We ran DFT-r2SCAN on Al3Nb2Ru in P63/mmc and found that its ΔHf is -0.54 eV/atom.
We ran DFT-r2SCAN on Rh2Ta3V3 in R32 and found that its Drude plasma frequency is 3.56 eV, its r.m.s. Fermi speed is 4.08 ×10⁵ m/s, its product of resistivity and mean free path is 16.3 ×10⁻¹⁶ Ω m², its minimum plasma energy ħω_p is 3.54 eV, its plasma frequency along the direction where it is highest is 3.57 eV and its best-axis ρλ is 16.2 ×10⁻¹⁶ Ω m².
When Ni2SiZr2 in C2/c is calculated with DFT-r2SCAN, the average atomic basin volume of zirconium from Bader analysis is 14.3 Å³, the average atomic basin volume of nickel from Bader analysis is 15.6 Å³ and the average atomic basin volume of silicon from Bader analysis is 17.0 Å³.
When Ra2AcUO6 in Fm-3m is calculated with r2SCAN+U, the volume is 19.3 Å3/atom.
When Ru2ScV in Fm-3m is calculated with DFT-r2SCAN, the Re(ε) at 633 nm is 0.80 and the absorptive part ε2 of the complex permittivity for 633 nm light is 36.
We ran r2SCAN+U on BaSmFe2O5 in P4/mmm and found that its per-atom electron population of the occupied O(2p) states is 5.1 and its DOS-weighted average of E − E_VBM over occupied O 2p states is -4.05 eV.
When HfNiO6Te in P-31c is calculated with r2SCAN+U, the shear modulus is 64.1 GPa, the elastic modulus is 167 GPa, the negative ratio of transverse to axial strain is 0.30, the ρ is 7.30 g/cm³, the incompressibility K is 133 GPa and the universal elastic anisotropy (AU) is 0.63.
We ran DFT-HSE06 on RaNiOsO6 in P312 and found that its calculated Eg (direct) is 1.38 eV and its calculated E_gap with SO coupling is 1.33 eV.
When Al2AuBaMg in Imm2 is calculated with DFT-r2SCAN, the average atomic basin volume of barium from Bader analysis is 27.0 Å³, the average atomic basin volume of magnesium from Bader analysis is 7.9 Å³, the average atomic basin volume of gold from Bader analysis is 38.4 Å³ and the average atomic basin volume of aluminum from Bader analysis is 24.2 Å³.
We ran DFT-r2SCAN on AuPtZn2 in Cmmm and found that its imaginary part of the interband dielectric function at 3 eV is 11 and its imaginary part of the interband dielectric function at 5 eV is 7.0.
When Bi2CrHf6 in P-62m is calculated with DFT-r2SCAN, the nearest-neighbour Hf–Cr distance is 2.64 Å and the nearest-neighbour Hf–Bi distance is 3.04 Å.
We ran DFT-r2SCAN on PdRu2Sc4Sn in R-3m and found that its EFG Vzz (Ru) is -0.62 ×10²¹ V/m², its EFG asymmetry parameter η at the Ru site is 0.00, its unsigned quadrupole coupling constant (QCC) of Ru is 6.91 MHz, its Ru NQR frequency ν_NQR (highest line) is 2.07 MHz, its EFG Vzz (Pd) is 1.61 ×10²¹ V/m² and its EFG asymmetry parameter η at the Pd site is 0.00.
When CaLiPb in P-6m2 is calculated with DFT-r2SCAN, the Fermi-level density of states is 0.33 per eV per atom.
We ran r2SCAN + SOC on Al3Cs2F12Rb in R-3m and found that its spin-splitting energy ΔE (VB) is 0.00 meV, its valence-band spin-splitting strength αv is 0.00 eV Å, its energy separation of the spin-split conduction bands is 0.00 meV and its spin-splitting strength α in the conduction band is 0.00 eV Å.
We ran DFT-r2SCAN on the Mössbauer hyperfine parameters of 237Np in FeK2Np3O12 in P-1 and found that its mean isomer shift δ with respect to NpAl2 is -66 mm/s.
When CoIr2Ni5 in Pbam is calculated with DFT-r2SCAN, the site-resolved magnetic moment (Co) is 2.16 μ_B and the site-resolved magnetic moment (Ir) is 0.74 μ_B.
We ran DFT-r2SCAN on Al3Ca2Zn4 in Cmce and found that its R at λ = 450 nm is 66 %, its R at λ = 550 nm is 70 %, its R at λ = 633 nm is 71 % and its R at λ = 650 nm is 71 %.
We ran r2SCAN shifted to the HSE06 gap on CaP4Si2Sr in I-4 and found that its refractive index at 589 nm (E ⊥ c) is 3.30 and its refractive index at 589 nm for light polarized along c is 3.05.
We ran DFT-HSE06 on CoCrGeO6 in P42nm and found that its calculated energy gap is 1.04 eV.
When Ba2Ge3InZn4 in P-4m2 is calculated with DFT-r2SCAN, the Ba 5d partial density of states at the Fermi level per eV per Ba atom is 0.26, the Zn 3d partial density of states at the Fermi level per eV per Zn atom is 0.010, the In 5s partial density of states at the Fermi level per eV per In atom is 0.069, the In 5p partial density of states at the Fermi level per eV per In atom is 0.37, the Ge 4s partial density of states at the Fermi level per eV per Ge atom is 0.024 and the Ge 4p partial density of states at the Fermi level per eV per Ge atom is 0.32.
We ran DFT-r2SCAN on Pd3Sc3Zn2 in P63/mcm and found that its imaginary part of the interband dielectric function at 0.5 eV is 81, its imaginary part of the interband dielectric function at 0.75 eV is 68, its imaginary part of the interband dielectric function at 1 eV is 53, its imaginary part of the interband dielectric function at 1.25 eV is 34, its imaginary part of the interband dielectric function at 1.5 eV is 23 and its imaginary part of the interband dielectric function at 2 eV is 12.
We ran DFT-r2SCAN on ZrRuIrIn in F-43m (remark: metallic, and in good metals electrons carry most of the heat) and found that its B/G is 1.99, its longitudinal speed of sound is 5.29 km/s, its shear-wave speed cs is 2.91 km/s, its average elastic wave velocity vm is 3.24 km/s, its Debye temperature θD is 376 K and its minimum lattice thermal conductivity κ_min is 0.94 W/(m·K).
When CaCl8Ga2 in C2/m is calculated with r2SCAN+rVV10, the E above hull is 20 meV/atom, the cohesive energy is 3.48 eV/atom and the ρ is 2.52 g/cm³.
When hexagonal sodium antimonide in P63/mmc is calculated with r2SCAN+rVV10, the C11 is 48.1 GPa, the C12 is 15.6 GPa, the C13 is 4.3 GPa, the C33 is 52.3 GPa and the C44 is 9.6 GPa.